bulk SiGe (F-43m) in which Cd substitutes for 6.25% of the Si (N_Cd = 1.5×10²¹ cm⁻³), ordered alloy, periodic array of neutral dopants, at the undoped r2SCAN lattice, no spin-orbit coupling
functional: HSE06 on r2SCAN geometries
remark: this method missed its lab check
calculated change in E_g with doping (host-like valence edge to host-like conduction edge): -0.426 eV

In-Ga-Zn oxide (amorphous, 2:3:1 metal atomic ratio), O atom (neighbours Ga at 1.88 Å (which has 5 O), Ga at 1.89 Å (5 O), In at 2.21 Å (6 O)), defect-free, quenched sample 6, 1 eV broadening, energy scale calibrated to ZnO's measured peak
functional: LAK with a full core hole on r2SCAN geometries
remark: not checked against measurements; a learned potential made the glass
absolute height of the 1st of 2 peaks in the oxygen K-edge absorption spectrum: 1.22 Mb
oxygen K-edge photoabsorption cross section at peak 2 of 2: 0.67 Mb